First-principles data

Formula  Case  Theory  Remark  Result
polar orthorhombic (Pca21) Hf0.5Zr0.5O2 with Ba on 3.12% of the cation sites and compensating vacancies on 1.56% of the O sites  (001) film at +1% biaxial strain, one quasi-random Zr16Hf15BaO63 cell  r2SCAN+rVV10  -  cell volume per cation 34.31 Å³; average polar anion displacement relative to the fluorite structure 0.279 Å; in-plane film stress, averaged over the two in-plane directions (tensile > 0) 4.2 GPa
h-BN-like Al0.67Sc0.33N with 6.25% Hf and 2.08% compensating vacancies on the cation sublattice, constrained to be planar  σ = 0, single SQS configuration, Al28Sc16Hf3N48  r2SCAN+rVV10  -  cell volume per cation 22.39 Å³; ratio of the c to the a lattice parameter 1.247
B1-phase Ga0.75Sc0.25N with Al occupying 16.7% of cation sites  σ = 0, single SQS configuration, Ga28Sc12Al8N48  r2SCAN+rVV10  -  cell volume per cation 19.38 Å³
charge-compensated Gd/Sc co-doped polar orthorhombic HfO2 (Pca2_1) with Gd on 6.25% and Sc on 6.25% of cation sites and vacancies on 3.12% of O sites  stress-free, one SQS (Hf28Gd2Sc2O62), homogeneous switching, polar layers become spacers and spacers become polar  r2SCAN+rVV10  4f levels left out  average volume per cation in the transition-state structure 33.42 Å³; theoretical energy gap (at the transition state) 4.6 eV
tetragonal P42/nmc phase of Hf0.5Zr0.5O2 with La (3.12% of cation sites) and Y (3.12% of cation sites), charge-balanced by vacancies on 1.56% of the O sublattice  σ = 0, single SQS configuration, Hf15Zr15LaYO63  r2SCAN+rVV10  the tetragonal cell is distorted, and is tetragonal only on average  cell volume per cation 33.80 Å³
O-deficient orthorhombic Pca2_1 HfO2 with uncompensated vacancies on 3.12% of the O sites  (001) film at 0% biaxial strain, Hf32O62 cell, uniform polarization reversal with the polar and spacer layers swapping roles  r2SCAN+rVV10  -  average volume per cation in the transition-state structure 33.09 Å³; theoretical energy gap (at the transition state) 1.7 eV
h-BN-like ZnO with 2.08% Ti and 2.08% compensating vacancies on the cation sublattice, constrained to be planar  σ = 0, single SQS configuration, Zn46TiO48  r2SCAN+rVV10  -  cell volume per cation 22.43 Å³; ratio of the c to the a lattice parameter 1.302
Al0.67Sc0.33N (wurtzite), La content 8.33% of cation sites  (0001) film, -2% epitaxial strain, one Al28Sc16La4N48 SQS supercell  r2SCAN+rVV10  -  cell volume per cation 24.01 Å³; ratio of the c to the a lattice parameter 1.597; ⟨u⟩ 0.3868; in-plane film stress, averaged over the two in-plane directions (tensile > 0) -5.5 GPa